the gas-phase ion-pair formation e⁻ + AlMe3(SMe2) → AlMe2(SMe2)⁺ + CH3⁻ + e⁻ by CCSD(T)//ωB97X-D3(BJ) (remark: not checked against measurements) → thermochemical reaction threshold ΔE(0 K) 8.48 eV
the gas-phase ion-pair formation e⁻ + Pd(OAc) → Pd⁺ + OAc⁻ + e⁻ by PBE0-D3(BJ)//ωB97X-D3(BJ) (remark: not checked against measurements) → thermochemical reaction threshold ΔE(0 K) 8.06 eV